DFT results

Crystal & Symmetry & Theory & Hyperbolic window width [eV] & Average imaginary part of the interband relative permittivity (800–2500 nm) \\
\hline
hexagonal In$_3$LaPt$_3$ & P6$_3$/m, hexagonal & r2SCAN & 0.00 & 47 \\
tetragonal Rh$_2$ScSi$_2$ & I4/mmm, tetragonal & r2SCAN & 0.00 & 31 \\
tetragonal NiPd$_2$Pt & P4/mmm, tetragonal & r2SCAN & 0.00 & 47 \\
monoclinic CuY$_2$Zn$_2$ & C2/m, monoclinic & r2SCAN & 0.00 & 47 \\
TiNi15Ge4 & P4/mmm & r2SCAN & 0.00 & 59 \\
rhombohedral Cu$_{15}$Ni$_2$Sr$_2$ & R-3m, rhombohedral & r2SCAN & 0.00 & 40 \\
tetragonal Ir$_8$W & I4/mmm, tetragonal & r2SCAN & 0.00 & 82 \\
monoclinic Ca$_4$PdRh & C2/c, monoclinic & r2SCAN & 0.00 & 32 \\
V2MoAl & P4/mmm & r2SCAN & 0.00 & 43 \\
BaPt2Al5 & Immm & r2SCAN & 0.00 & 29 \\
monoclinic Au$_6$Ge$_2$Mg & C2/m, monoclinic & r2SCAN & 0.00 & 48 \\
tetragonal Ba$_2$CuO$_4$ & I4/mmm, tetragonal & r2SCAN & 0.72 & 5.4 \\
trigonal Al$_2$Au$_2$LaMg & P-3m1, trigonal & r2SCAN & 0.00 & 28 \\
tetragonal GaIn$_3$La$_2$Zn$_4$ & P-4m2, tetragonal & r2SCAN & 0.00 & 30 \\
tetragonal IrLi$_2$NPd & P4/mmm, tetragonal & r2SCAN & 0.00 & 15 \\
SrPdCu2Ga4 & R-3m & r2SCAN & 0.58 & 25 \\
Zr3TiC2Sb2 & P3m1 & r2SCAN & 0.00 & 31 \\
tetragonal BaCaSr$_2$Zn & P4/mmm, tetragonal & r2SCAN & 0.00 & 28 \\
PdAuSn4 & P4/mmm & r2SCAN & 0.00 & 37 \\
YAg2Al2 & I4/mmm & r2SCAN & 0.00 & 22 \\
tetragonal B$_4$Ca & P4/mbm, tetragonal & r2SCAN & 0.00 & 5.7 \\
orthorhombic AuRh$_2$Sc$_6$ & Immm, orthorhombic & r2SCAN & 0.00 & 41 \\
orthorhombic CrRh$_2$Ti$_3$ & Cmmm, orthorhombic & r2SCAN & 0.00 & 43 \\
orthorhombic AgGa$_3$Sr$_4$ & Pmm2, orthorhombic & r2SCAN & 0.00 & 25 \\
tetragonal AgAs$_2$CuSr & P4/nmm, tetragonal & r2SCAN & 1.03 & 14 \\
orthorhombic CaPt$_{10}$Sr & Pmmm, orthorhombic & r2SCAN & 0.00 & 53 \\
rhombohedral CuGaSrZn & R3m, rhombohedral & r2SCAN & 0.00 & 26 \\
hexagonal Cu$_2$Zn$_3$Zr$_3$ & P-62m, hexagonal & r2SCAN & 0.00 & 33 \\
orthorhombic In$_2$Mg$_7$Ni$_2$ & Immm, orthorhombic & r2SCAN & 0.00 & 35 \\
MgAuP & P3m1 & r2SCAN & 0.00 & 5.0 \\
orthorhombic Mg$_5$SrZn$_3$ & Cmcm, orthorhombic & r2SCAN & 0.00 & 52 \\
rhombohedral CoSc$_2$Zn$_3$ & R-3m, rhombohedral & r2SCAN & 0.00 & 31 \\